Compound; Case; Functional; Remark; Result
interstitial H near the interface of amorphous Al2O3 on amorphous InGaZnO4; 0.5 Å into the amorphous InGaZnO4 from interface 1, bonded to 1 O at charge +1, bonded to 1 Ga + 1 Zn at charge -1; HISS; "one site in one model; one charge is only metastable; the same calculation in HSE06 missed its lab check"; "defect level (+1/0) above EV of a-InGaZnO₄ 6.68 eV; defect level (+1/-1) above EV of a-InGaZnO₄ 4.54 eV"
V_O–H complex near the a-SiO₂/a-InGaZnO₄ interface, model 2; 6.6 angstroms inside the InGaZnO₄ (amorphous) from interface 1; r2SCAN; "one site in one model; one charge is only metastable; the passivant doesn't stay bonded at the defect; includes a wider rearrangement of the stack; its depth differs with its charge; the same calculation in HSE06 missed its lab check"; defect level (+3/+2) above EV of a-InGaZnO₄ 2.99 eV